{"compound": "beta-Mn₂V₂O₇", "system": "-2.4% (001) biaxial strain", "method": "HSE06", "magnetic moment [μB per atom]": 0.9}
{"compound": "Mn3 Se2 Te4 Zn3", "space_group": "P3m1", "method": "SevenNet-0 (machine-learned potential)", "Hill shear modulus [GPa]": 11.92, "Hill Young's modulus E_H [GPa]": 32.75, "elastic tensor component C11 [GPa]": 57.82, "elastic tensor component C12 [GPa]": 34.19, "elastic tensor component C13 [GPa]": 33.70, "elastic tensor component C33 [GPa]": 73.64}
{"compound": "Hf1 Ni1 Si4 V2", "space_group": "Pm", "method": "MACE-MPA-0 (machine-learned potential)", "remark": "without LO-TO splitting", "top zone-centre optical mode [cm^-1]": 397}
{"compound": "O2 Sb1 Ti3", "space_group": "P-3m1", "system": "under 12 GPa pressure", "method": "HSE06", "mean density of states in a window of roughly ±0.2 eV centred on E_F [states/eV per atom]": 0.506}
{"compound": "Au1 Ni4 Ti1", "space_group": "F-43m", "system": "under 7.5 GPa pressure", "method": "PBEsol", "calculated VBM–CBM gap [eV]": 0.0}
{"compound": "Ba1 Ir1 O6 Sn1", "space_group": "P312", "method": "HSE06", "calculated VBM–CBM gap [eV]": 1.3}
{"compound": "Ga2 S1 Te2", "space_group": "Imm2", "system": "+1.5% (100) biaxial strain", "method": "LDA", "calculated E_g^dir [eV]": 1.281}
{"compound": "TlNbOBr4", "space_group": "C2", "method": "LDA", "hole effective mass (harmonic mean over directions) [m_e]": 0.562}